First-principles data

Formula, Space group, System, Functional, Result
BaScP, P4/nmm, -, DFT-PBEsol, DOS within ~0.2 eV of EF 1.023 states/eV per atom; shear modulus (VRH average) 13.45 GPa; Hill Young's modulus EH 34.40 GPa; elastic constant C11 75.62 GPa; elastic constant C12 17.76 GPa; elastic constant C13 12.95 GPa
AuCu₂Zn(100) surface, I-4m2, thickness t = 3.8 Å, r2SCAN+rVV10, DOS within ~0.2 eV of EF 0.338 states/eV per atom